DFT results

compound, space group, functional, mean distance from La to its 3 nearest neighbours [Å], mean distance from Lu to its 3 nearest neighbours [Å]
LaLuNSeF, C2/m, r²SCAN, 2.417, 2.272